First-principles data

* amorphous InGaZnO4 with 6.9 OH per nm², reaction O-In(NMe2)2* + H2O → O-In(NMe2)(OH)* + HNMe2 (co-reactant's ligand exchange; following O-H* + In(NMe2)3 → O-In(NMe2)2* + HNMe2; the grafted In is bonded to one O and one OH of the surface), 1.16 nm² cell: HSE06-D3(BJ)//r²SCAN+rVV10 (remark: not checked against measurements; one patch of a glass that a learned potential made) ΔE_ads before reaction (negative if bound) -0.67 eV, ΔE_rxn from the separated reactants to the separated products 0.01 eV, overall reaction energy at the best site found, separated reactants to separated products -0.23 eV, pre-desorption reaction energy, from separated reactants to adsorbed products -1.37 eV, E_des of the gaseous product 1.37 eV
* gaseous CuCl(CO)⁻, doublet, anion of: carbonylchlorocopper: ωB97X-D3(BJ) Cu–Cl interatomic distance 2.164 Å, Cu–C interatomic distance 1.861 Å, angle between the Cu–C and Cu–Cl bonds 171 degrees
* gas-phase reaction TeH(OEt) → Te + EtOH: transition-state theory on ωB97M(2)//PBE0-D3(BJ) (remark: not checked against measurements; the products need a change of spin) log10(k∞/s⁻¹) at 200 °C -4.7, log10(k∞/s⁻¹) at 300 °C -1.6, log10(k∞/s⁻¹) at 400 °C 0.6
* amorphous In-Ga oxide (In:Ga = 1:1), O atom (bonded to 2 In and 1 Ga at 1.84 to 2.12 Å), defect-free, quenched sample 3: LAK on r²SCAN geometries (remark: such values missed their lab check; a learned potential made the glass) NQCC C_Q for ¹⁷O 3.38 MHz
* SnCl2(OH) + OH dissociation channel of the isolated SnCl2(OH)2 molecule: r²SCAN-D4//ωB97X-D3(BJ) (remark: not checked against measurements) dissociation energy at 0 K 3.47 eV
* a-TiO2 (4.1 OH/nm²), MoO2Cl2 adsorbed on a full inhibitor layer of ethanol (bound by EtOH + OH* → C2H5O* + H2O; 4.1 per nm²), 10 Pa gas pressure, 1.46 nm² cell: transition-state theory on r²SCAN+rVV10 (remark: not checked against measurements; one patch of a glass that a learned potential made; with estimated vibrations) log10 of the equilibrium fractional coverage by the intact molecule at 400 °C, ignoring reactions -5.6
* β-Si3N4(0001) with 6.0 OH and 6.0 NH per nm², ordered monolayer of the silanetriol C11H26O3Si (O-H* + R-Si(OH)3 → O-Si(OH)2R* + H2O, R = undecyl): rev-vdW-DF2 (remark: this kind of calculation missed its lab check; the silanes aren't cross-linked) molecular surface concentration (2 or 4, whichever has the lower energy per molecule) 2.00 molecules/nm²
* isolated Al atom on suspended defect-free graphene, strained 4% biaxially in tension: HSE06+rVV10 on r²SCAN+rVV10 geometries (remark: not checked against measurements) activation energy for penetration of the sheet from the site where it lands 7.48 eV
* the reaction Al(CH3)3* → Al(CH3)2* + CH3* on Rh(111) precovered with 7.0 CH3 per nm², 1.01 nm² cell: RPBE//rev-vdW-DF2 (remark: the saddle has no imaginary mode on a rigid slab; the saddle is mainly another motion than the bond's breaking; it binds differently on the clean surface) ΔEa,app (covered − clean), with gas-phase reference states 3.09 eV
* Al(CH3CH(CH2)CH3)3 on Al-terminated Al3Ta(110): detailed balance with unit sticking on optB88-vdW//rev-vdW-DF2 (remark: the same calculation in rev-vdW-DF2 missed its lab check on binding energies; some starts fell apart, so it may be short-lived) log10(kd/s⁻¹) for desorption at 200 °C 6.2, log10(kd/s⁻¹) for desorption at 300 °C 8.4, log10(kd/s⁻¹) for desorption at 400 °C 9.9
* otherwise H-passivated 4H-SiC(0001) surface with bilayer-high steps, reaction SiH2(g) → SiH2* (addition to dangling bonds; the Si atom bridges the two sites) at an atom of a step's edge and a top atom bonded to it (bare C and bare Si), 2.62 nm² slab cell: r²SCAN+rVV10 (remark: not checked against measurements; a structure isn't fully relaxed) reaction energy relative to the separated reactants -3.57 eV
* 4-layer MoSe2 slab with the stacking sequence AbA BcB AbA BcB, planes listed from the bottom, A/B/C for anions, doped via symmetric top and back gates, Fermi-Dirac smearing of 300 K, coordinates frozen, lower vacuum potential subtracted from upper, both extrapolated to halfway between the outermost atoms: LDA (remark: the same calculation in r2SCAN+rVV10 missed its lab check) out-of-plane potential step at electron sheet concentration ns = 3×10¹³ cm⁻² -54.7 mV
* the reaction SiF* → F* + Si* on Ni/Si-terminated NiSi(111): harmonic transition-state theory on r²SCAN+rVV10//rev-vdW-DF2 (remark: the same calculation in rev-vdW-DF2 missed its lab check on barriers; the surface itself rearranges; only an estimate, as no saddle converged) log10(kf/s⁻¹) at 200 °C 4.0, log10(kf/s⁻¹) at 300 °C 5.5, log10(kf/s⁻¹) at 400 °C 6.5, log₁₀(k_−1/s⁻¹), reverse step, per site with θ = 1 for each reacting adsorbate, T = 300 °C 1.4
* amorphous SiO2 with a surface OH density of 4.1 nm⁻², band of the C-C stretch of CH bonded to two C and Hf (the higher in wavenumber of 2 such; 2 modes per cell) at the reacting site before the step O-H* + O-Hf(C5H5)(NMe2)2* → (O)2Hf(C5H5)(NMe2)* + HNMe2 (earlier: HfCp(NMe2)3 binds at O-H and loses NMe2 as HNMe2), lateral cell size 1.5 nm²: PBEsol (remark: such values missed their lab check in r2SCAN+rVV10; one small patch, and a learned potential made the glass) mean harmonic wavenumber weighted by IR intensity 1376 1/cm
* LuNiGa [Pnma], r2SCAN structure, axes b < a < c: HSE06 ballistic conductance per unit area across the (001) plane 0.353 ×10¹⁵ S/m², ballistic conductance per unit area across the (100) plane 0.500 ×10¹⁵ S/m², ballistic conductance per unit area across the (010) plane 0.572 ×10¹⁵ S/m², ballistic conductance per unit area across the (110) plane 0.570 ×10¹⁵ S/m², ballistic conductance per unit area across the (101) plane 0.468 ×10¹⁵ S/m², ballistic conductance per unit area across the (011) plane 0.528 ×10¹⁵ S/m²
* polar orthorhombic (Pca21) ZrO2 with Ce on 12.5% of the cation sites, unstressed, a single quasi-random Zr28Ce4O64 supercell, uniform P reversal in which polar and spacer layers trade places: LDA (remark: not checked against measurements) ferroelectric switching barrier 17.5 meV per formula unit, energy difference between the reversed and initial states at fixed dopant positions 5.1 meV per formula unit, half the switched polarization along c 48.9 μC/cm²